DFT results

orthorhombic NbO4Os in Pnc2 | r²SCAN | crystallographic density Dx: 8.80 g cm⁻³ | atomisation energy per atom: 6.33 eV/atom
tetragonal BeSe2Zn in I-42d | r²SCAN+rVV10 | crystallographic density Dx: 4.93 g cm⁻³ | decomposition energy ΔEd (compound minus competing phases): 9 meV/atom | atomisation energy per atom: 3.62 eV/atom